Computed values

At the PBEsol level, MgZrRuAu (space group P4mm) shows an incompressibility of 126 GPa.

According to SG4, ZrRuCuZn (space group Pmmm) has an average volume per atom of 14.8 Å^3/atom.

According to Stillinger-Weber (force field), Hg₂ZnSeTe₂ (space group Cm) has an average volume per atom of 29.9 Å^3/atom.

At the GW (G0W0 from r²SCAN) level, PbCd4S3Se2 (space group C2/m) shows a calculated E_gap of 1.05 eV.